First-principles data

r2SCAN+rVV10 gives Na2TlSbCl6 (space group R3) a VB1–VB2 splitting of 0.79 eV.